Computed values

formula, space group, method, remark, net magnetic moment μ [μ_B/atom]
CuHoSb2, P4/nmm, r2SCAN, 4f moments left out, 0.00